Simulation summary

| compound | symmetry | system | theory | remark | result |
|---|---|---|---|---|---|
| TiSi2O6 | C222 | +1.5% biaxial strain in the (001) plane, other dimensions held | PBEsol | - | direction-averaged hole mass m_h (harmonic mean) 2.270 mₑ; total energy per atom referenced to zero strain 4.538 meV per atom; average in-plane stress (tensile positive) 3.351 GPa |
| M'-yttrium tantalate | - | biaxial ε_∥ = +1%, (100) plane | PBE | - | direction-averaged hole mass m_h (harmonic mean) 1.947 mₑ |
| yttria | No. 11 | biaxial ε_∥ = -0.75%, (010) plane | PBEsol | - | direction-averaged hole mass m_h (harmonic mean) 1.156 mₑ; total energy per atom referenced to zero strain 1.727 meV per atom; average in-plane stress (tensile positive) -2.621 GPa |
| GaB5N3Sb3 | No. 5 | - | PBE+D3(BJ) | - | direction-averaged hole mass m_h (harmonic mean) 0.263 mₑ |
| KSbO2 | No. 166 | - | RPBE | doubtful: the gap is so narrow that the bands may be inverted | direction-averaged hole mass m_h (harmonic mean) 2.207 mₑ |
| calcium chromate | No. 141 | - | revPBE | doubtful | direction-averaged hole mass m_h (harmonic mean) 5.334 mₑ |
| WMo3S3Te5 | No. 6 | at 4 gigapascals | LDA | - | direction-averaged hole mass m_h (harmonic mean) 1.937 mₑ |
| ZrSi5N8 | No. 166 | - | PBE | - | direction-averaged hole mass m_h (harmonic mean) 0.634 mₑ; arithmetic mean of the Voigt and Reuss shear moduli 175.1 GPa; VRH-averaged elastic modulus E 422.2 GPa; c11 519.0 GPa; c12 132.4 GPa |